Calculated properties

crystal; symmetry; case; theory; remark; formation enthalpy [eV atom⁻¹]
K2Sb2SSe3; P1; -; SevenNet-l3i5 (machine-learned potential); -; -0.73
Pd2 Se3; R3̄m; -; r²SCAN+rVV10; -; -0.30
Br5 Cl1 Rb2 Ti1; I4mm; -; DFT-HSE06; -; -1.73
Cu3 La1 P2; P3̄m1; -; DFT-HSE06; doubtful: it includes the strain energy of another functional's geometry; -0.71
AgCu2PTe4; P1; -; DFT-r2SCAN; -; 0.02
F3 In2 N3 Sc2; C2; -; DFT (LDA); doubtful: it includes the strain energy of another functional's geometry; -1.98
Au4 Sb4 Sr1; I4/m; -; DFT-PBEsol; doubtful: the cell's symmetry or starting geometry may have kept it from a lower structure; -0.24
Fe8 Nb3 Ta1; R3m; FM; DFT-HSE06; -; 0.04
Br1 I1 Na2 O8; I4̄m2; -; DFT (LDA); doubtful: it includes the strain energy of another functional's geometry; -0.53
Ge3 O8 Sn2; C2/m; -; MACE-MPA-0 (machine-learned potential); -; -1.69
Sn4 Ti1; Cmmm; -; DFT-r2SCAN; doubtful: it includes the strain energy of another functional's geometry; -0.13
Ag1 Au1 Sr1; C2/m; -; mBEEF; doubtful: it includes the strain energy of another functional's geometry; -0.62
Cr1 Rh2; I4/mmm; -; r²SCAN+rVV10; doubtful: it includes the strain energy of another functional's geometry; 0.02
Ag3 Hf1 Rh8; P3m1; -; DFT-r2SCAN; -; -0.05
Ag1 Ru1; P4/mmm; -; RPA@PBEsol; doubtful: it includes the strain energy of another functional's geometry; 0.63
Mn6PtAl; Pm-3; -; DFT-PBEsol; -; -0.05
Mo3 Ta1 Ti2; I4/mmm; -; optB88-vdW; doubtful: it includes the strain energy of another functional's geometry; -0.12
Co2 Ni1 Sc4 Zn1; R3̄m; -; MACE-MPA-0 (machine-learned potential); -; -0.38
Ag2 Cu1 Sn1; P4/mmm; -; DFT-HSE06; -; 0.05
Ga4 Hf1 Ti5; P4/m; -; DFT-PBEsol; -; -0.45
Ag3 Co1; Pm3̄m; -; DFT-PBEsol; -; 0.39
Rb2 Se1 Te1 Tl2; C2/c; -; DFT-PBEsol; -; -0.57
La1 Ti1 Zr6; P6̄m2; -; DFT-r2SCAN; -; 0.15
Al2 Fe3 Mn1; Cmmm; -; DFT (LDA); doubtful: it includes the strain energy of another functional's geometry; -0.31
Ag1 Au1 Pd1 Sn1; Ama2; -; PET-OMAD-S (machine-learned potential); -; -0.22
Hf1 O6 Pb2 Sr1; F4̄3m; -; DFT-r2SCAN; -; -2.28
MgSc2SiSe6; R-3; -; DFT-PBEsol; -; -1.10
Co1 Ga1 Hf1 Rh1; F4̄3m; -; rMS-RPBEl; doubtful: it includes the strain energy of another functional's geometry; -0.75
SnTiPt2Se8; P2/m; -; rVV10; -; -0.47
Ba2 Rh1 Se6 Sr1; Fm3̄m; -; BLYP; doubtful: it includes the strain energy of another functional's geometry; -1.19
Ga1 S3 Sb3 Te3; Pm; -; r²SCAN+D3(BJ); -; -0.23
Hf1 Ir2 Sc1; Pm3̄m; -; DFT-r2SCAN; -; -1.05